Calculated properties

Q: What does r2SCAN give for an O atom (neighbours Zn at 1.97 Å (which has 4 O), In at 2.18 Å (6 O), In at 2.21 Å (5 O), In at 2.27 Å (4 O); 2.56 Å from the defect) at an O vacancy holding one H (charge 0; as H on metal; the missing O was bonded to 2 In and 1 Ga; nearest metals In at 2.0 Å, Zn at 2.2 Å, Zn at 2.6 Å, Zn at 2.7 Å and Ga at 2.9 Å) in InGaZnO4 quenched into the amorphous state at 270 K ps⁻¹ (remark: a learned potential made the glass; it may ionize in a larger cell)?
A: The s-orbital spin population in the atom's PAW sphere is 0.015 electrons and the atomic p spin population (PAW sphere) is 0.072 electrons.